DFT results

| Crystal | Space group | System | Method | Remark | Result |
|---|---|---|---|---|---|
| Ti₄CuAl | P4/mmm | neutral Cu vacancy, relative to the pure elements, supercell of 24 atoms | MACE-MPA-0 (machine-learned potential) | - | formation energy E_f 1.40 eV |
| Rb2KNb3O9 | P3m1 | - | SevenNet-0+D3(BJ) (machine-learned potential) | - | bulk modulus B 113 GPa |
| Ti₄Pd₄Zn | I4/mmm | - | GGA-PBEsol | - | calculated band gap 0.00 eV |
| ZrNi2Si3 | C2/m | - | r²SCAN | - | D(E) averaged from about 0.4 eV below to about 0.4 eV above E_F 0.363 states/eV per atom |
| MoCr₈ | I4/mmm | (101) facet, 8.1 Å slab | r²SCAN | - | specific surface energy 3.67 J m⁻² |
| Sc₂Ti₂CBi₂ | I4/mmm | (001) facet, 22.3 Å slab | r²SCAN | - | specific surface energy 0.51 J m⁻² |
| ordered GeS₀.₂₅Se₀.₇₅ | P2₁/m | atomically thin sheet, 3-layer slab | sX-LDA | - | calculated E_g (direct) 1.470 eV |
| MgVGaO₄ | Imma | Ni-on-vanadium substitution, 1 of 4 replaced | optPBE-vdW | doubtful: it includes the strain energy of another functional's geometry | substitution energy E_sub 2.95 eV |